Simulation summary

| Formula | Space group | Functional | Remark | Highest-frequency Γ mode without LO–TO splitting [cm^-1] |
|---|---|---|---|---|
| BaPbHf2O6 | Pmm2 | MACE-MPA-0 (machine-learned potential) | without LO-TO splitting | 710 |